Within rev-vdW-DF2, CNH adsorbed on the Al/Ir termination of IrAl(110) is found to have a smallest bond length between C of the adsorbate and Ir of the surface of 1.88 Å, a d_C–N of the adsorbed species of 1.20 Å and a d_N–H of the adsorbed species of 1.01 Å.
Within rev-vdW-DF2, Si(CH₃)₃(OC(CF₃)(CHC(CF₃)(O))) on Ir(111) is found to have a smallest bond length between C of the adsorbate and Ir of the surface of 2.14 Å, a smallest bond length between O of the adsorbate and Ir of the surface of 2.04 Å, a length of the longest C-Si bond within the adsorbed species of 1.87 Å, a d_Si–O of the adsorbed species of 1.75 Å, a length of the longest O-C bond within the adsorbed species of 1.39 Å and a longest C-C bond length in the adsorbate of 1.54 Å.